Formula & Method & Average second-order on-site IFC of Al atoms [N/m] & Average second-order on-site IFC of P atoms [N/m] & Average second-order on-site IFC of O atoms [N/m] \\
\hline
low-cristobalite AlPO4 & r2SCAN meta-GGA & 475 & 1099 & 414 \\